At the DFT-r2SCAN level, the (111) surface of TaV4W (space group F-43m) (ending in 3 V over W) shows a work function of 4.74 eV.
At the DFT-r2SCAN level, TbMnSi (1 0 3) (space group P4/nmm, #129) (outermost layer Si, subsurface Tb, Mn and Si) shows a work function of 3.49 eV.